CuIrS2 (P21/m), neutral Ir-on-S antisite (site 2 of 2), 32-atom cell | DFT-LDA | net spin magnetisation per cell 0.998 μ_B | highest spin moment of any atom 0.485 μ_B
Nb1 S1 Se2 Sn2 Te3 (No. 8) | r²SCAN+D3(BJ) | formation energy -0.44 eV per atom
Ca2 Pd2 Si1 (No. 43), neutral silicon vacancy, 30-atom host supercell | HSE06 hybrid DFT | DOS within ~0.4 eV of EF 0.284 states/eV per atom
Al1 Ga1 In1 Sb3 (No. 156), lead atom occupying an indium lattice site (site 1 of 2), substitution level 1/6 | HSE06 hybrid DFT (remark: doubtful: it includes the strain energy of another functional's geometry) | substitution energy E_sub 1.34 eV